Task: estimate the r²SCAN result for Ir8Te3S9 (P1).
Answer: electron band mass 0.86 m_0

Q: What does r²SCAN-L give for ScBiO4 (P2/c)?
A: The electron band mass is 0.40 m_0.

Task: estimate the GLLB-SC result for Cd2ZnSeTe2 (I-4m2).
Answer: electron band mass 0.09 m_0

Q: What does LDA give for a sheet of GaSe2 (P-1) (1 layer)?
A: The electron band mass is 0.29 m_0.

Q: What does r²SCAN-L give for Ti2Sn3S4Se6 (Cm)?
A: The electron band mass is 0.88 m_0.

Task: estimate the PBEsol result for Cd5PbS6 (C2/m).
Answer: electron band mass 0.24 m_0

Q: What does r²SCAN give for BeZnTe2 (Pna2_1) (remark: doubtful)?
A: The electron band mass is 0.30 m_0.

Q: What does LDA give for H2HgNBr (Pmma)?
A: The electron band mass is 0.51 m_0.

Q: What does LDA give for Ba2HfSe4 (I4/mmm)?
A: The electron band mass is 0.20 m_0.

Task: estimate the HSE06 result for SnSi3O8 (P3m1).
Answer: electron band mass 0.74 m_0

Q: What does GAM give for Sc2NbVO8 (Amm2)?
A: The electron band mass is 1.55 m_0.

Task: estimate the MS1 result for La3LuAl4O12 (Im-3m).
Answer: electron band mass 0.52 m_0